First-principles data

HSE06, with a core hole gives Al₁₆Ba₈O₃₁ (P1, #1) a largest O 1s core-level shift between sites in HSE06 of 0.55 eV.